Simulation summary

1. sylvite (muriate of potash), neutral vacant Cl site, 32-atom cell, K-rich: LDA formation energy E_f 0.56 eV
2. Sr2As (space group I4/mmm), neutral vacant Sr site (9-fold site), 30-atom cell, As-rich: LDA (remark: doubtful: it includes the strain energy of another functional's geometry) formation energy E_f 0.18 eV
3. Fr2SiCl6 (space group Fm-3m), neutral vacant Cl site, 36-atom cell, from the pure elements: r2SCAN+D3(BJ)-ATM (remark: doubtful: it includes the strain energy of another functional's geometry) formation energy E_f 3.06 eV
4. In5AsSb4 (space group C2/m), neutral vacant Sb site (site 1 of 2), 30-atom cell, from the pure elements: HSE06 (remark: doubtful: it includes the strain energy of another functional's geometry) formation energy E_f 0.07 eV
5. KCN4HO5 (space group Cc), neutral vacant N site (site 3 of 4), 24-atom cell, from the pure elements: r²SCAN formation energy E_f 1.85 eV
6. YRuZn2 (space group I4/mmm), neutral antisite Y on the Zn sublattice, 32-atom cell, from the pure elements: r2SCAN+rVV10 formation energy E_f 1.37 eV
7. GaAlAs2 (space group Pm), neutral vacant Ga site (site 1 of 3), 48-atom cell, from the pure elements: r²SCAN formation energy E_f 4.16 eV
8. AuCu3Sn2Bi2 (space group P3m1), neutral antisite Sn on the Au sublattice, 32-atom cell, from the pure elements: PBEsol formation energy E_f 0.75 eV
9. MgZr2Mo (space group P4/mmm), neutral H interstitial, 32-atom cell, from the pure elements: PBEsol formation energy E_f -0.55 eV
10. MgZrPd (space group P31m), neutral vacant Mg site, 27-atom cell, from the pure elements: r²SCAN formation energy E_f 0.26 eV
11. Sc2Rh3Ga (space group P-3m1), neutral vacant Rh site (next to 3 Ga and 5 Sc), 36-atom cell, from the pure elements: HSE06 (remark: doubtful: it includes the strain energy of another functional's geometry) formation energy E_f 2.46 eV
12. Mo8P5 (space group Pm), neutral vacant P site (site 3 of 5), 26-atom cell, Mo-rich: r2SCAN+SOC (remark: doubtful: it includes the strain energy of another functional's geometry) formation energy E_f 1.71 eV
13. ZrIn6 (space group Fm-3m), neutral H interstitial, 28-atom cell, In-rich: PBEsol formation energy E_f 0.46 eV
14. molybdic anhydride (MoO3) (space group P1), neutral vacant O site (site 9 of 12), 32-atom cell, Mo-rich: PBEsol formation energy E_f 0.84 eV
15. Ag5Cu (space group P4/mmm), neutral vacant Ag site (site 3 of 3), 24-atom cell, Cu-rich: PBEsol formation energy E_f 1.17 eV
16. CuBi3O6 (space group P2/m), neutral Li interstitial, 40-atom cell, from the pure elements: MS0 (remark: doubtful: it includes the strain energy of another functional's geometry) formation energy E_f -1.46 eV
17. cupric sulfate (CuSO4), neutral vacant O site (2-fold site) in a sheet, 24-atom cell, from the pure elements: PBEsol (remark: doubtful) formation energy E_f 2.46 eV
18. Ga3Al2As4Sb (space group Cm), neutral Ga vacancy (site 2 of 3), 30-atom cell, from the pure elements: PBEsol formation energy E_f 3.23 eV
19. Sc4Zn3Al (space group R-3m), neutral antisite Zn on the Sc sublattice (8-fold site), 32-atom cell, from the pure elements: r²SCAN formation energy E_f 1.02 eV
20. AgCuNiSn (space group P21/m), neutral vacant Cu site, 32-atom cell, from the pure elements: PET-OMat-S (machine-learned potential) formation energy E_f 0.03 eV
21. Au2Al (space group Cmc21), neutral vacant Au site (9-fold site), 36-atom cell, Al-rich: PET-MAD-S 1.6 (machine-learned potential) formation energy E_f 0.09 eV
22. Sn2HgS3 (space group I4/mmm), neutral S-on-Sn antisite, 30-atom cell, from the pure elements: r2SCAN+SOC (remark: doubtful: it includes the strain energy of another functional's geometry) formation energy E_f 1.41 eV
23. In3Ga4AlSb8 (space group Pm), neutral antisite In on the Ga sublattice (site 4 of 4), 32-atom cell, from the pure elements: r²SCAN formation energy E_f 0.02 eV
24. YFe6Ga6 (space group Immm), neutral antisite Y on the Fe sublattice (site 2 of 2), 26-atom cell, from the pure elements: HSE06 (remark: doubtful: it includes the strain energy of another functional's geometry) formation energy E_f 3.56 eV
25. NbW3SSe7 (space group Pm), neutral vacant W site (site 1 of 3), 24-atom cell, from the pure elements: r²SCAN (remark: doubtful: it includes the strain energy of another functional's geometry) formation energy E_f 3.64 eV
26. Hf4TiS4Se6 (space group P3m1), neutral vacant S site (site 1 of 4), 45-atom cell, from the pure elements: rVV10 formation energy E_f 4.15 eV
27. Ir3NiB3 (space group R-3), neutral antisite Ni on the Ir sublattice, 28-atom cell, from the pure elements: PBEsol formation energy E_f -0.01 eV
28. Ge7S3SeTe3 (space group P1), neutral Se vacancy, 70-atom cell, from the pure elements: HSE06 (remark: doubtful: it includes the strain energy of another functional's geometry) formation energy E_f 1.38 eV
29. CrFeRh14 (space group P4/mmm), neutral vacant Rh site (site 5 of 5), 32-atom cell, from the pure elements: SevenNet-0 (machine-learned potential) formation energy E_f 1.38 eV
30. In6PSb5 (space group Cm), neutral vacant In site (site 5 of 6), 36-atom cell, from the pure elements: r²SCAN (remark: doubtful) formation energy E_f 2.69 eV
31. Ta3W5 (space group Im-3m), neutral N interstitial, 32-atom cell, W-rich: r2SCAN+SOC (remark: doubtful: it includes the strain energy of another functional's geometry) formation energy E_f -0.63 eV
32. Sr2MnAsO6 (space group I4/m), neutral O vacancy (site 1 of 2), 40-atom cell, from the pure elements: PBEsol formation energy E_f 3.49 eV